tetragonal cadmium oxide in I4/mcm, no. 140 by r2SCAN -> electric field gradient V$_{zz}$ at Cd 9.64 ×10²¹ V/m², asymmetry parameter η of the Cd EFG tensor 0.91, electric field gradient V$_{zz}$ at O 2.03 ×10²¹ V/m², asymmetry parameter η of the O EFG tensor 0.76, O quadrupolar coupling magnitude 1.26 MHz, highest-frequency O NQR line 0.346 MHz
Ca2Ag2Si in Immm by r2SCAN -> electric field gradient V$_{zz}$ at Ca 0.95 ×10²¹ V/m², asymmetry parameter η of the Ca EFG tensor 0.24, Ca quadrupolar coupling magnitude 0.937 MHz, highest-frequency Ca NQR line 0.200 MHz, electric field gradient V$_{zz}$ at Ag 18.6 ×10²¹ V/m², asymmetry parameter η of the Ag EFG tensor 0.07
CuZnIrO4 in Imma by r2SCAN+U -> electric field gradient V$_{zz}$ at Cu -12.9 ×10²¹ V/m², asymmetry parameter η of the Cu EFG tensor 0.01, Cu quadrupolar coupling magnitude 68.7 MHz, highest-frequency Cu NQR line 34.3 MHz, electric field gradient V$_{zz}$ at Zn -1.29 ×10²¹ V/m², asymmetry parameter η of the Zn EFG tensor 0.23
monoclinic Cu3 S2 Te2 in C2/m, no. 12 by r2SCAN -> electric field gradient V$_{zz}$ at Te -57.7 ×10²¹ V/m², asymmetry parameter η of the Te EFG tensor 0.09, electric field gradient V$_{zz}$ at S -5.48 ×10²¹ V/m², asymmetry parameter η of the S EFG tensor 1, S quadrupolar coupling magnitude 9.19 MHz, highest-frequency S NQR line 5.30 MHz